crystal & space group & system & method & remark & result \\
\hline
PtHfSr$_{2}$O$_{6}$ & C2/m & Bi$_{Hf}$, 1 out of 4 & r2SCAN & - & net spin moment of the cell 0.995 μB; largest spin moment on one atom 0.102 μB \\
RuPt & P4/nmm & Al substituting for Pt, 1 in 16 & r2SCAN & - & density of states within about 0.4 eV of the Fermi level 0.860 states/eV per atom \\
Cu$_{2}$CaO$_{4}$ & I4$_{1}$/a & Lu$_{Ca}$, 1 out of 4 & r2SCAN & - & lattice constant a 5.668 Å; lattice constant c 9.467 Å; mean distance from the doped site to its 8 nearest neighbours 2.344 Å; change in volume per atom -1.281 % \\
AuRhMg$_{2}$ & Fm-3m & Cu$_{Rh}$, 1 out of 8 & r2SCAN & - & density of states within about 0.4 eV of the Fermi level 0.382 states/eV per atom \\
(001)-oriented ZnCaAs surface & C2/m & 12.7 Å thick film & PBEsol & - & surface energy 0.47 J/m2 \\
MnMgO$_{2}$ & C2/m & Vac$_{Mg}$ (q = 0), 32 atoms/cell & r2SCAN & - & net spin moment of the cell 2 μB; largest spin moment on one atom 4.336 μB \\
MgCd2Zn4Te7 & R3m & neutral O interstitial, 42-atom cell & r2SCAN & - & theoretical widest gap near the Fermi level 1.410 eV; theoretical gap between filled and empty levels 1.410 eV \\
Pb$_{2}$BiLa$_{3}$Sn$_{2}$O$_{12}$ & R3 & - & MACE-MPA-0+D3(BJ) (machine-learned potential) & - & elastic constant C44 30.68 GPa; highest zone-centre vibration of the computed cell 555.6 cm⁻¹; Poisson's ratio (Hill average) 0.331; longitudinal speed of sound in a polycrystal 3.785 km/s; transverse speed of sound in a polycrystal 1.903 km/s; elastic Debye temperature 252.2 K \\
TaS$_{2}$ & - & N$_{S}$ in a sheet, 12.5% N-doped & PBEsol & - & density of states within about 0.4 eV of the Fermi level 0.369 states/eV per atom \\
Cr2Co & I4/mmm & (101) surface, 9.4 Å film & HSE12 & - & theoretical band gap 0.00 eV \\
In$_{4}$RuLa & Pmma & - & r2SCAN+SOC & - & density of states within about 0.4 eV of the Fermi level 0.436 states/eV per atom \\
Sn$_{3}$VS$_{6}$Se$_{2}$ & Cm & Cu$_{i}$ (q = 0), 24 atoms/cell & LDA & - & net spin moment of the cell 2.991 μB; largest spin moment on one atom 1.387 μB \\
Mg2SnSiAs4 & I-4 & (100) surface, 6.0 Å film & r2SCAN & - & surface energy 0.69 J/m2 \\
IrTi$_{2}$Si$_{2}$ & C2/m & Mn$_{Ir}$, 1 out of 6 & r2SCAN & - & substitution energy 1.40 eV \\
ZnNi$_{3}$Ca$_{2}$Si$_{4}$ & C222 & Fe$_{Ni}$ (4-fold site), 1 out of 9 & HSE06 & - & density of states within about 0.4 eV of the Fermi level 0.315 states/eV per atom; spin polarisation near the Fermi level 0.53 %; largest spin moment on one atom 3.230 μB \\
CuTiHf & P4/nmm & - & HSE06 & doubtful: it includes the strain energy of another functional's geometry & energy of formation -0.10 eV/atom \\